Q: What does optB88-vdW//rev-vdW-DF2 give for the reaction Al(CH3)3Br* + ZrBr3* → Al(CH3)2Br* + Zr(CH3)Br3* on Al-terminated D023-ZrAl3(110) (remark: this method puts whole depositions too far uphill)?
A: The reaction energy for separately adsorbed reactants and products is -0.95 eV.

Task: estimate the optB88-vdW//rev-vdW-DF2 result for Ti(CH3)2* → Ti(CH2)(CH3)* + H* on the Si/Ti-terminated C54-TiSi2(131) surface (lattice parameters a < b < c) (remark: this method puts whole depositions too far uphill).
Answer: reaction energy for separately adsorbed reactants and products 0.57 eV

Q: What does rev-vdW-DF2//r²SCAN+rVV10 give for the etch step (*As)2(*AsCl)GaCl → the surface without it + GaCl(g) (GaCl leaving; once the site has reacted with 1 Cl2) on uncovered GaAs (110) crystal face (1.35 nm² surface cell) (remark: not checked against measurements)?
A: The ΔE_rxn (to separated products) is 2.03 eV and the energy required to desorb the volatile reaction product is 0.90 eV.

Q: What does rev-vdW-DF2 give for the reaction Ru(dmbd)(CO)* → Ru(CO)* + dmbd* on Al/Ru-terminated RuAl(110) (dmbd: 2,3-dimethylbutadiene) (remark: this method puts whole depositions too far uphill)?
A: The reaction energy for separately adsorbed reactants and products is 0.53 eV.

Q: What does r²SCAN+rVV10//rev-vdW-DF2 give for the reaction CH3CH2CH2CH2* → CH3CH2CH2CH* + H* on Si-terminated TiSi(210) (axes b < c < a) (remark: not checked against measurements)?
A: The reaction energy for separately adsorbed reactants and products is -0.24 eV.

Q: What does optB88-vdW//rev-vdW-DF2 give for CH3CH2OH* dissociation to CH2CH2OH* + H* on (CH3)3CN/Mo(110) with 2.9 (CH3)3CN species/nm² (surface cell area 1.75 nm²) (remark: not checked against measurements)?
A: The reaction energy for separately adsorbed reactants and products is -0.19 eV.

Q: What does rev-vdW-DF2//r²SCAN+rVV10 give for the reaction O-H* + O-La(OH)2* → (O)2La(OH)* + H2O (condensation; following O-H* + LaCp3 → O-La(C5H5)2* + CpH and then O-La(C5H5)2* + H2O → O-La(C5H5)(OH)* + CpH and then O-La(C5H5)(OH)* + H2O → O-La(OH)2* + CpH; the grafted La is bonded to two O and three OH of the surface) on amorphous SiO2 surface with 4.1 OH groups per square nanometer (1.45 nm² supercell) (remark: not checked against measurements; one patch of a glass that a learned potential made; other bonds change too; the initial surface has a lower form)?
A: The reaction energy to the separated products is 0.43 eV and the reaction energy with the products still adsorbed is -0.44 eV.

Q: What does r²SCAN+rVV10//rev-vdW-DF2 give for SiH2OC(CH3)(CHC(CH3)(O))* → acac* + SiH2* on Ir(100) (acac: acetylacetonate) (remark: not checked against measurements)?
A: The reaction energy for separately adsorbed reactants and products is 0.00 eV.

Task: estimate the HSE06-D3(BJ)//r²SCAN+rVV10 result for the reaction SiH(NMe2)3 → SiH(NMe2)2* + NMe2* (dissociative adsorption) on unfunctionalized a-InGaZnO4 (1.16 nm² supercell) (remark: not checked against measurements; one patch of a glass that a learned potential made).
Answer: reaction energy relative to the separated reactants -1.68 eV and ΔE_rxn relative to the separated reactants, best site found -3.58 eV

Q: What does r²SCAN+rVV10 give for the reaction CCTBA → CO* + C11H10Co2O5* (dissociative adsorption) on bare Cu(111) (0.88 nm² cell) (remark: not checked against measurements)?
A: The reaction energy relative to the separated reactants is -2.49 eV.

Q: What does RPBE//rev-vdW-DF2 give for CH3NH* dissociation to CH2NH* + H* over Si-terminated HfSi(210) (lattice constants b < c < a) (remark: not checked against measurements)?
A: The reaction energy for separately adsorbed reactants and products is 0.41 eV.

Q: What does r²SCAN+rVV10//rev-vdW-DF2 give for the reaction Mo(NH2)(PF3)4* → Mo(NH2)(PF3)3* + PF3* on Mo/N-terminated β-Mo2N(001) (remark: this method puts whole depositions too far uphill)?
A: The reaction energy for separately adsorbed reactants and products is -0.63 eV.

Task: estimate the optB88-vdW//rev-vdW-DF2 result for HfNBr* dissociation to HfBr* and N* on HfN(100) with mixed Hf/N termination (remark: this method puts whole depositions too far uphill).
Answer: reaction energy for separately adsorbed reactants and products 2.83 eV

Q: What does optB88-vdW//rev-vdW-DF2 give for CH3CH2I* dissociating to CH3CHI* + H* on Ru(0001) at 1.9 chd/nm² (1.59 nm² cell, chd: 1,3-cyclohexadiene) (remark: not checked against measurements; an adsorbed state may be short-lived)?
A: The reaction energy for separately adsorbed reactants and products is 1.59 eV.

Task: estimate the RPBE//r²SCAN+rVV10 result for the etch step (*Ge)2GeF2 + Cl2(g) → (*Ge)GeClF2 + *GeCl (Cl2 breaking the Ge-Ge back bond; once the site has reacted with 1 F2) on F-terminated Ge(111) with one F per top-layer Ge atom (1.25 nm² surface cell) (remark: not checked against measurements; an adsorbed atom starts beneath the surface; other bonds change too).
Answer: reaction energy from the separated reactants to the product -0.79 eV

Task: estimate the rev-vdW-DF2 result for the surface step CH3NH2* → CH3* + NH2* on aluminum/copper-terminated η2-CuAl(001), cell axes b < c < a (remark: not checked against measurements).
Answer: reaction energy for separately adsorbed reactants and products -0.96 eV

Q: What does optB88-vdW//rev-vdW-DF2 give for the surface reaction SiH4(ads) → SiH3(ads) + H(ads) on Ni/Si-terminated NiSi(111) initially covered with 6.9 Cl adatoms per nm² (surface cell area 1.16 nm²) (remark: not checked against measurements; the layer rearranges into a higher form than its reference, and a lower one may exist)?
A: The reaction energy for separately adsorbed reactants and products is -0.06 eV.

Q: What does r²SCAN+rVV10 give for the reaction O-H* + In(acac)3 → O-In(acac)2* + Hacac (first ligand exchange) on hydroxylated wurtzite ZnO(0001) with 5.6 bridging OH/nm² (1.08 nm² surface cell) (remark: not checked against measurements; the polar slab has an unscreened field)?
A: The overall reaction energy, from separated reactants to separated products is -0.70 eV, the reaction energy from separated reactants to separated products, best site found is -0.86 eV, the reaction energy to the adsorbed product state, referenced to the separated reactants, before desorption is -1.91 eV and the energy needed to release the adsorbed product into the gas phase is 1.21 eV.

Task: estimate the r²SCAN+rVV10 result for the etch step (*Si)(*SiH)2SiH → the surface without it + SiH2(g) (SiH2 leaving, with its neighbour's H) on Si(110), with one H on each top Si atom (1.25 nm² cell) (remark: this method missed its lab check on desorption; for the first to leave a perfect terrace).
Answer: ΔE_rxn (to separated products) 5.84 eV

Q: What does rev-vdW-DF2//r²SCAN+rVV10 give for the etch step (*N)2(*NH)SiF + H2O(g) → (*N)(*NH)SiF(OH) + *NH (H2O breaking the Si-N back bond (to *N)) on non-crystalline Si3N4 with areal densities of 4.3 fluorine atoms/nm² and 4.3 NH groups/nm² (fourfold-coordinated Si, initially 1.59 Å from F and 1.69/1.80/1.84 Å from its N neighbors, 1.84 Å bond dissociates, 1.16 nm² simulation cell) (remark: not checked against measurements; its edge-sharing tetrahedra may be unusually reactive; one patch of a glass that a learned potential made; one site of one small amorphous model; the surface is metastable, as it has a lower form)?
A: The reaction energy from separated reactants to product is -1.72 eV.

Q: What does HSE06-D3(BJ)//r²SCAN+rVV10 give for the reaction O-H* + O-In(NMe2)2* → (O)2In(NMe2)* + HNMe2 (later ligand exchange; following O-H* + In(NMe2)3 → O-In(NMe2)2* + HNMe2; the grafted In is bonded to two O of the surface) on bixbyite In2O3(111) with a bridging hydroxyl coverage of 3.4 OH/nm² (1.78 nm² surface cell) (remark: not checked against measurements)?
A: The ΔE_rxn (separated products, best site found) is 1.78 eV and the ΔE_rxn (adsorbed products, before desorption) is 0.06 eV.

Q: What does RPBE//rev-vdW-DF2 give for the reaction O2* → 2 O* on Rh(211) precovered with 1.7 hfac per nm² (1.78 nm² cell, hfac: hexafluoroacetylacetonate) (remark: not checked against measurements; the layer has a lower arrangement that the search missed; the search may have missed a lower arrangement of the layer)?
A: The reaction energy for separately adsorbed reactants and products is -2.68 eV.

Task: estimate the r²SCAN+rVV10//rev-vdW-DF2 result for the elementary step SiH3Cl* → SiH2Cl* + H* on tetragonal WSi2(112) (Si termination) with CH3 pre-adsorbed at 4.8 per nm² (surface cell area 1.24 nm²) (remark: not checked against measurements; the surface itself rearranges; the layer rearranges into a higher form than its reference, and a lower one may exist).
Answer: reaction energy for separately adsorbed reactants and products -0.34 eV

Q: What does r²SCAN+rVV10 give for the reaction Sn-O + HBr → Sn-Br + H-O of one molecule with one Sn-O bond in amorphous SnO2 (at one 2.23 Å bond picked for a low transition state, with the attacked Sn bonded to 6 O, and the leaving O to 3 Sn at angles of 99° and 147° to the bond) (remark: this method missed its lab check on reaction energies; a learned potential made the glass; other bonds change too; the search is unsure in glasses with a metal; the molecule splits at another bond first; the energy may include a settling of the glass)?
A: The E(product) − E(empty glass) − E(free molecule) is 0.56 eV.